Crystal	Symmetry	Functional	Result
CaRh4Sn6	I-42m	DFT (r2SCAN)	DOS at E_F with SOC 0.26 per eV per atom
Mg2CuIn2	Ibam	DFT (r2SCAN)	Cu 3d partial density of states at the Fermi level per eV per Cu atom 0.070; In 5s partial density of states at the Fermi level per eV per In atom 0.13; In 5p partial density of states at the Fermi level per eV per In atom 0.54